compound & symmetry & case & functional & remark & result \\
\hline
SiH3CH3* scission to SiH2CH3* + H* over Ni-terminated δ-phase Ni2Si (100) (lattice axes b < a < c) carrying 7.6 preadsorbed CH3 per nm² & - & lateral cell area: 1.05 nm² & optB88-vdW//rev-vdW-DF2 & the same calculation in rev-vdW-DF2 missed its lab check on clean surfaces' barriers; the layer rearranges into a higher form than its reference, and a lower one may exist; the search may have missed a lower arrangement of the layer; getting through the layer probably has a higher barrier; it binds differently on the clean surface & transition-state energy relative to that on the clean surface, both referenced to the gas phase 1.80 eV \\
reactant complex of the gas-phase protolysis Pt(MeCp)(CH3)Cl2 + HCl → Pt(MeCp)Cl3 + CH4 & - & 2S+1 = 1 & PBE0-D3(BJ)//ωB97X-D3(BJ) & not checked against measurements & enthalpy minus the summed enthalpies of the isolated reactants, all at 298 K -37.9 kJ mol⁻¹ \\
hexagonal La2O3 & - & F_O–Hf_La complex, charge-state-specific ground-state geometry & HSE06 & the supercell may bias an open shell's anisotropy; it may have changed its form; not checked against measurements & formation enthalpy change of the defect in charge state -1 with -2% equibiaxial strain in the (001) plane, Fermi energy at the valence-band edge 37 meV \\
bare anatase-phase TiO2 (101) substrate & - & O atom (bonded to C; one of 4 alike) of intact adsorbed Mo(CO)6, adsorbate coverage of 0.86 per nm² & r2SCAN on r2SCAN+rVV10 geometries & - & Bader effective charge of oxygen in the ground state -1.16 e; final-state Bader charge of O, including the core-hole charge -0.70 e; core-hole-induced increase in the adsorbate's Bader electron count (overestimates CT) 0.07; peak-to-peak variation of the initial-state oxygen 1s shift among like atoms 0.09 eV \\
12.5 cat.% Al-doped tetragonal (P42/nmc) ZrO2 with charge-compensating vacancies on 3.12% of the oxygen sites and the dopants filling consecutive cation planes perpendicular to the c axis of the polar phase & - & fully relaxed Zr28Al4O62 supercell & HSE06 & not checked against measurements; the tetragonal cell is distorted, and is tetragonal only on average & calculated band gap (counting any defect levels) 5.65 eV \\
pristine Ir(111) & - & ordered monolayer of the sulfonic acid C12H26O3S (R-SO3H → RSO3* + ½ H2, R = dodecyl), Γ = 5.24 molecules nm⁻², 1/cell & rev-vdW-DF2 & - & no. of gauche bonds in tails 0 per cell; mean number of surface anchoring bonds 3 per molecule; mean bond length between adsorbate O and surface Ir 2.28 Å \\
a-InGaZnO4 (cooling rate 3 K/ps) & - & O atom (neighbours Ga at 1.78 Å (which has 4 O), Zn at 1.98 Å (4 O), In at 2.08 Å (6 O); 3.25 Å from the defect) at an O vacancy with one H 3.4 Å away (charge -1; as H on metal; the missing O was bonded to 2 Ga and 2 Zn; the metals nearest to the vacant site are Zn at 1.3 Å, Zn at 1.6 Å, Ga at 2.3 Å, In at 2.8 Å and Ga at 3.2 Å) & LAK ΔSCF on r2SCAN geometries & not checked against measurements; a learned potential made the glass; it may ionize in a larger cell; metals trap two of the electrons, and in HSE06 such forms are almost never as stable as charge +1; without the cell's charged background, about 0.2 eV higher per unit of positive charge & XPS chemical shift ΔEb of the O 1s level relative to its mean in the defect-free film -0.53 eV \\
Al7BN8 & Cm & Gd_Al defect, chemically ordered alloy, 4b site, 4 N neighbors, mean bond length 1.90 Å & DD-RSH-CAM & - & shortest Gd–N bond length, q = -2 2.23 Å; off-center distance of the Gd dopant, charge state -2 0.13 Å \\
Al vacancy in the near-interface region of SiO2 on polar-face Al0.25Ga0.75N & - & site 3.1 Å inside Al0.25Ga0.75N from interface 1, where the metal face (0001) of Al0.25Ga0.75N meets SiO2, with 4 N nearest neighbours & HISS & one site in one model; the defect moves or rebonds away from this site; a broken-symmetry spin state; the same calculation in HSE06 missed its lab check & effective electron correlation energy, U_eff, of the defect in charge state +1 1.05 eV \\
As-for-Se substitution in a freestanding monolayer of GaSe & - & - & rev-vdW-DF2 & not checked against measurements & neutral formation energy referenced to solid As and solid Se 1.68 eV \\
thermal ALD of ZrAl3 on Al-terminated D023-ZrAl3(110) from ZrCpCl3, then AlI3, then H2 & - & doses: 10 Pa for 2 s then 100 Pa for 10 s then 100 Pa for 10 s, with 5 s purges & a mean-field microkinetic model on optB88-vdW//rev-vdW-DF2 (worse than guessing on published processes) & this model missed its lab check; the model has no sink for the precursor's carbon, so any that stays limits growth; saturation is unsure, as dense layers rebuild the surface; no growth of ZrAl3, with solid ZrC favoured; that may be false, as this functional puts deposition too far uphill & net Al loading per cycle at T = 100 °C -0.016 atoms/nm²; net Zr loading per cycle at T = 100 °C 0.00 atoms/nm²; net Al loading per cycle at T = 200 °C -0.049 atoms/nm²; net Zr loading per cycle at T = 200 °C -0.018 atoms/nm² \\
Si & Fd-3m & Mo interstitial at the 90° Shockley partial dislocation, Burgers vector 1/6⟨112⟩, line along ⟨110⟩, glide plane (111), core structure: glide set, with the single-period reconstruction, one defect per 15.4 Å of line & HSE06 on r2SCAN geometries & the same calculation in r2SCAN missed its lab check; the clean core has a lower form, which was corrected for & segregation energy to the dislocation with EF at VBM + 0.1 eV, sign chosen so that positive means attraction 0.52 eV; segregation energy to the dislocation with EF at VBM + 0.98 eV, sign chosen so that positive means attraction 0.64 eV \\